formula, space group, case, theory, remark, E_f [eV]
tetragonal SrWO₄, -, "neutral W self-interstitial (Wᵢ), 24-atom cell, from the pure elements", GGA-PBEsol, doubtful, 4.23
fcc Ir, Fm-3m, "neutral Ir interstitial, 27-atom cell, from the pure elements", PET-OMat-S (machine-learned potential), -, 10.55
tetragonal Ag₂InSn, P4/mmm, "neutral Sn vacancy (V_Sn), 32-atom cell, from the pure elements", LDA, doubtful: it includes the strain energy of another functional's geometry, 0.46
trigonal ordered Cd₀.₂₅Hg₀.₂₅Zn₀.₅S, P3m1, "neutral Zn vacancy (V_Zn) (site 2 of 2), 32-atom cell, from the pure elements", PET-OMat-S (machine-learned potential), -, 3.74